First-principles data

formula  space group  theory  result  measured
Ce2AlVO6  P21/c, No. 14  r2SCAN+U  density ρ 6.60 g/cm^3; energy relative to competing phases 12 meV per atom  -
Ca2Cd3Sn6  Cmcm, No. 63  r²SCAN  density ρ 6.24 g/cm^3; energy relative to competing phases 47 meV per atom; cohesive energy per atom 2.71 eV/atom; N(E_F) 0.22 per eV per atom  -
Tl2SnCl6 (thallium hexachlorostannate)  Fm-3m, No. 225  r2SCAN+rVV10  density ρ 5.11 g/cm^3; energy relative to competing phases -81 meV per atom; cohesive energy per atom 3.09 eV/atom  -
Fe3H9S2O15  P1, No. 1  r2SCAN+U+rVV10  density ρ 3.08 g/cm^3; energy relative to competing phases -3 meV per atom  Fe3H9S2O15 (hydronium jarosite, R-3m): density = 3.01 g/cm³
Pd3Au2Bi  P-3m1, No. 164  r²SCAN  density ρ 14.58 g/cm^3; energy relative to competing phases 20 meV per atom; cohesive energy per atom 3.74 eV/atom; N(E_F) 0.40 per eV per atom  -
BaSrFe4O7  Cc  r2SCAN+U  density ρ 4.88 g/cm^3; energy relative to competing phases 30 meV per atom  -
half-Heusler ZrIrAs  -  r²SCAN  density ρ 10.37 g/cm^3; energy relative to competing phases -44 meV per atom; cohesive energy per atom 6.29 eV/atom  -
α-Sr2CrO4  -  r2SCAN+U  density ρ 5.29 g/cm^3; energy relative to competing phases 8 meV per atom  -